CdGa2GeN4 (space group I-42m) / DFT (r2SCAN) / ρ 6.48 g/cm3 / energy above the convex hull of competing phases 47 meV per atom / cohesive energy of the solid 4.06 eV atom⁻¹